Simulation summary

Within r2SCAN+rVV10, Y6NiBr10 [P-1, No. 2] is found to have an average atomic basin volume of yttrium from Bader analysis of 16.3 Å³, an average atomic basin volume of nickel from Bader analysis of 32.4 Å³ and an average atomic basin volume of bromine from Bader analysis of 38.0 Å³.

Within DFT (r2SCAN), LaMgNiCd [Cmc21, No. 36] is found to have a real part ε_1 of the complex permittivity for 633 nm light of 1.5 and an imaginary part of the dielectric function at 633 nm of 27.